bare C54-TiSi2(001), H2 adsorbed, 1.57 nm² cell by r²SCAN+rVV10 (remark: the slab has a lower form) => d(H_ads–Ti_surf), shortest 2.03 angstrom, maximum H–H bond extension Δr/r0 in the molecule on adsorption 6 %, total Bader charge of the adsorbed molecule -0.09 e
pristine TiN(100), bis(ethylbenzene)molybdenum adsorbed on a full inhibitor layer of acetic acid (bound by AcOH → C2H3O2* + ½ H2; 5.6 per nm²), less one molecule per cell,, 1.78 nm² cell by r²SCAN+rVV10 => d(H_ads–Ti_surf), shortest 3.13 angstrom, Δz of the precursor's Mo from the undisturbed layer's top heavy atom, positive above it 1.8 angstrom, total Bader charge of the adsorbed molecule 0.16 e